Calculations on NaLi$_{2}$TlI$_{4}$ (space group #121) with r2SCAN+rVV10 yield an electron density of states mass of 1.5 m_e, an effective density of conduction states at 300 K of 4.5e+19 per cm³, a distance to the next conduction band of 0.00 eV, a hole mass of 1.9 m_e, a hole density of states mass of 5.5 m_e and an effective density of valence states at 300 K of 3.2e+20 per cm³.

Calculations on CdGaON (space group Pca21) with DFT (r2SCAN) yield an electron density of states mass of 0.15 m_e, an effective density of conduction states at 300 K of 1.5e+18 per cm³, a distance to the next conduction band of 3.66 eV, a hole mass of 1.5 m_e, a hole density of states mass of 2.4 m_e and an effective density of valence states at 300 K of 9.2e+19 per cm³.